When CuAg2AsS4 (space group C2, monoclinic) is calculated with rMS-RPBEl (remark: doubtful: it includes the strain energy of another functional's geometry), the ΔH_mix relative to Cu3AsS4 (I-42m) and Ag3AsS4 (I-42m) is -0.440 meV/atom.